1. Hf2TiO5 in Cmc2_1, no. 36, external pressure of 4 GPa: PBEsol (remark: doubtful: it relaxed to a cell whose proportions differ from the given one's by over 8%) cell volume per atom 12.5 Å³ per atom